DFT results

NaNpPo2 (R-3m)
functional: r²SCAN+rVV10
DOS effective mass m<sub>d</sub>* of the conduction band: 0.69 m0
conduction-band effective DOS at 300 K: 1.4e+19 cm⁻³
CB1–CB2 separation within the CBM spin channel: 0.36 eV
spin splitting between the conduction band edges: 0.58 eV
m<sub>h</sub>*: 0.37 m0
m*<sub>DOS</sub>,h: 0.57 m0

MnMgBi<sub>2</sub>S<sub>4</sub>Cl<sub>2</sub> (C2/m)
functional: r²SCAN
DOS effective mass m<sub>d</sub>* of the conduction band: 0.73 m0
conduction-band effective DOS at 300 K: 1.6e+19 cm⁻³
CB1–CB2 separation within the CBM spin channel: 0.40 eV
m<sub>h</sub>*: 0.92 m0
m*<sub>DOS</sub>,h: 3.3 m0
N<sub>v</sub> at 300 K: 1.5e+20 cm⁻³

BeZnSe<sub>2</sub> (R3m)
functional: r²SCAN
DOS effective mass m<sub>d</sub>* of the conduction band: 0.90 m0
conduction-band effective DOS at 300 K: 2.2e+19 cm⁻³
spacing of the two lowest CBs: 0.51 eV
m<sub>h</sub>*: 0.56 m0
m*<sub>DOS</sub>,h: 1.4 m0
N<sub>v</sub> at 300 K: 4.1e+19 cm⁻³

germanium ditelluride (GeTe<sub>2</sub>) (I-42d)
functional: r²SCAN+rVV10
DOS effective mass m<sub>d</sub>* of the conduction band: 0.60 m0
conduction-band effective DOS at 300 K: 1.2e+19 cm⁻³
spacing of the two lowest CBs: 0.00 eV
m<sub>h</sub>*: 0.46 m0
m*<sub>DOS</sub>,h: 0.45 m0
N<sub>v</sub> at 300 K: 7.6e+18 cm⁻³

Y2Cu2O5 (Pna21)
functional: r²SCAN
DOS effective mass m<sub>d</sub>* of the conduction band: 11 m0
conduction-band effective DOS at 300 K: 9e+20 cm⁻³
CB1–CB2 separation within the CBM spin channel: 0.00 eV
m<sub>h</sub>*: 12 m0
m*<sub>DOS</sub>,h: 11 m0
N<sub>v</sub> at 300 K: 8.7e+20 cm⁻³

BiBa<sub>5</sub>SbO<sub>2</sub> (P4/mmm)
functional: r²SCAN+rVV10
DOS effective mass m<sub>d</sub>* of the conduction band: 0.29 m0
conduction-band effective DOS at 300 K: 3.9e+18 cm⁻³
spacing of the two lowest CBs: 0.55 eV
m<sub>h</sub>*: 0.32 m0
m*<sub>DOS</sub>,h: 0.56 m0
N<sub>v</sub> at 300 K: 1.1e+19 cm⁻³

Sn<sub>2</sub>MgSe<sub>4</sub> (C2)
functional: r²SCAN+rVV10
DOS effective mass m<sub>d</sub>* of the conduction band: 0.94 m0
conduction-band effective DOS at 300 K: 2.3e+19 cm⁻³
spacing of the two lowest CBs: 2.05 eV
m<sub>h</sub>*: 0.68 m0
m*<sub>DOS</sub>,h: 1.2 m0
N<sub>v</sub> at 300 K: 3.5e+19 cm⁻³

C6H21BN3P (Cc)
functional: r²SCAN+rVV10
DOS effective mass m<sub>d</sub>* of the conduction band: 1.1 m0
conduction-band effective DOS at 300 K: 2.7e+19 cm⁻³
spacing of the two lowest CBs: 0.54 eV
m<sub>h</sub>*: 20 m0
m*<sub>DOS</sub>,h: 16 m0
N<sub>v</sub> at 300 K: 1.6e+21 cm⁻³

GaRbH<sub>2</sub> (Pnma)
functional: r²SCAN
DOS effective mass m<sub>d</sub>* of the conduction band: 0.73 m0
conduction-band effective DOS at 300 K: 1.6e+19 cm⁻³
spacing of the two lowest CBs: 0.00 eV
m<sub>h</sub>*: 0.28 m0
m*<sub>DOS</sub>,h: 1.2 m0
N<sub>v</sub> at 300 K: 3.4e+19 cm⁻³

Fe<sub>2</sub>KRbI<sub>8</sub> (C2/m)
functional: r²SCAN+U+rVV10
DOS effective mass m<sub>d</sub>* of the conduction band: 13 m0
conduction-band effective DOS at 300 K: 1.1e+21 cm⁻³
CB1–CB2 separation within the CBM spin channel: 0.00 eV
m<sub>h</sub>*: 2.5 m0
m*<sub>DOS</sub>,h: 3.0 m0
N<sub>v</sub> at 300 K: 1.3e+20 cm⁻³

TiCs<sub>6</sub>S<sub>4</sub> (P6<sub>3</sub>mc)
functional: r²SCAN+rVV10
DOS effective mass m<sub>d</sub>* of the conduction band: 5.5 m0
conduction-band effective DOS at 300 K: 3.2e+20 cm⁻³
CB1–CB2 separation within the CBM spin channel: 0.02 eV
m<sub>h</sub>*: 6.3 m0
m*<sub>DOS</sub>,h: 4.0 m0
N<sub>v</sub> at 300 K: 2e+20 cm⁻³

LaOHSe (P2<sub>1</sub>/m)
functional: r²SCAN
DOS effective mass m<sub>d</sub>* of the conduction band: 2.7 m0
conduction-band effective DOS at 300 K: 1.1e+20 cm⁻³
spacing of the two lowest CBs: 0.11 eV
m<sub>h</sub>*: 1.0 m0
m*<sub>DOS</sub>,h: 3.6 m0
N<sub>v</sub> at 300 K: 1.7e+20 cm⁻³